| compound | system | theory | remark | result |
|---|---|---|---|---|
| hydroxylated m-HfO2(-111), OH_t = 2.3 nm⁻² and OH_br = 2.3 nm⁻² (t = terminal, br = bridging) | reaction O-H* + Sn(NMe2)4 → O-Sn(NMe2)3* + HNMe2 (first ligand exchange), cell cross-section 1.31 nm² parallel to the surface | RPBE//r²SCAN+rVV10 | r2SCAN+rVV10 missed its lab check on barriers; the path ends above the lowest product, and the step's own rise may be far lower | overall barrier (largest rise from any state to a later one, desorption included) 1.30 eV |
| TiN(111) with a full layer of NH in place of the next N layer | band of the antisymmetric Ti-N stretch of NH bonded to three Ti (mixed with the antisymmetric Ti-N stretch of N bonded to Mo and three Ti; 13 modes per cell) at the reacting site after the step N-H* + MoO2Cl2 → N-MoO2Cl* + HCl, cell covering 0.9 square nanometres | DFT (PBEsol) | not checked against measurements; an idealized termination; the product may have lower forms; less sure, as it couples to atoms that were held | infrared intensity (per cell, field normal to the surface) 1.3 km/mol |
| Al-terminated NiAl(100) with one Al atom in the surface plane replaced by Ta | - | r²SCAN+rVV10 on rescaled rev-vdW-DF2 geometries | the same calculation in rev-vdW-DF2 missed its lab check on pure metals; the clean slab may be magnetic | substitution energy (Ta taken from solid Ta, Al returned to solid Al) 1.65 eV |
| Si | complex of a substitutional bismuth impurity and a substitutional tellurium impurity, ground-state structure at each charge state q | DD-r²SCAN | the pair may not be bound | relaxation volume (charge +3, Fermi level at the valence band top) 29.3 Å³; relaxation volume (charge +3, Fermi level at the conduction band bottom) 21.1 Å³; slope of the formation energy with tensile biaxial strain in the (001) plane (charge +3, Fermi level at the valence band top) -229 meV/%; slope of the formation energy with tensile strain under uniaxial stress along [110] (charge +3, Fermi level at the valence band top, minimum over orientations) -114 meV/%; slope of the formation energy with tensile strain under uniaxial stress along [110] (charge +3, Fermi level at the valence band top, maximum over orientations) -100 meV/% |